r2SCAN+U+rVV10, by a search for non-collinear orders gives monoclinic BaCuO$_{2}$ [C2, monoclinic] a M$_{tot}$ (noncollinear) of 0.00 μB per formula unit.
r2SCAN gives rhombohedral AlBNP [R3m, rhombohedral] an E$_{f}$ of -0.87 eV per atom.
r2SCAN gives perovskite H$_{3}$KMg a calculated electronic band gap of 3.20 eV.
r2SCAN gives cubic CoNiTi$_{4}$ [F-43m, cubic] an incompressibility of 154 GPa.
r2SCAN gives monoclinic GeS$_{5}$Sr$_{2}$Zn [C2/c, monoclinic] a calculated electronic band gap of 2.57 eV.
r2SCAN gives Mn6FeIr3Ga2 [I-4m2] a calculated electronic band gap of 0.00 eV.
HSE06 predicts that Ca2MnTc3O9 [Pnma] has a calculated minimum direct energy gap of 2.47 eV, a density ρ of 5.65 g/cc and an energy relative to the most stable decomposition products of 19 meV/atom.
r2SCAN gives Ca9La3Ni3Ti5TaN18 [Fmm2] a volume of 14.8 Å^3/atom.
r2SCAN gives tetragonal Be$_{2}$H$_{11}$Li$_{14}$Rh$_{3}$ [I4mm, tetragonal] a modulus of rigidity (G) of 37 GPa and an E of 89 GPa.
r2SCAN gives tetragonal Ca$_{2}$Cu$_{2}$Fe$_{4}$Ge$_{6}$Y [I4/mmm, tetragonal] an E$_{f}$ of -0.38 eV per atom.
r2SCAN+rVV10 gives trigonal Ge$_{3}$SeTe$_{2}$ [P-3m1, trigonal] a volume of 24.6 Å^3/atom.
HSE06 predicts that tetragonal BeCaO$_{2}$ [I-42d, tetragonal] has a calculated electronic band gap of 6.74 eV.